IrF<sub>6</sub>* → IrF<sub>5</sub>* + F* on Ir(111) precovered with 15.5 Zn/nm², surface cell area 1.03 nm² / r²SCAN+rVV10//rev-vdW-DF2 (remark: the same calculation in rev-vdW-DF2 missed its lab check on clean surfaces' barriers) / activation barrier relative to the adsorbed reactant: 0.22 eV / transition-state energy relative to the gas-phase reactant: -4.21 eV